Calculated properties

According to HSE06 on r²SCAN geometries, a Zn atom (bonded to 4 O; 2.82 Å from the defect) at an O vacancy (charge +2; the missing O was bonded to 2 Ga and 1 Zn; nearest metals Ga at 1.9 Å, Ga at 2.0 Å, Zn at 2.7 Å, Zn at 2.8 Å and Zn at 3.2 Å) in amorphous phase of InGaZnO4 (3 K/ps quench) (remark: such values missed their lab check; a learned potential made the glass) has a quadrupole coupling C_Q of ⁶⁷Zn of 30.1 MHz.